Calculated properties

Q: What does HSE06 on r2SCAN geometries give for an O atom (bonded to 3 In; 3.49 Å from the defect) at interstitial H (charge -1; as H on metal; nearest metals Ga at 1.6 Å, Ga at 2.5 Å, In at 2.7 Å, Ga at 3.2 Å and Ga at 3.8 Å) in amorphous InGaZnO₄ with a low mass density of 5.24 g cm⁻³ (remark: such values missed their lab check; a learned potential made the glass; usually not the lowest form at this charge)?
A: The C_Q(¹⁷O) is 6.04 MHz.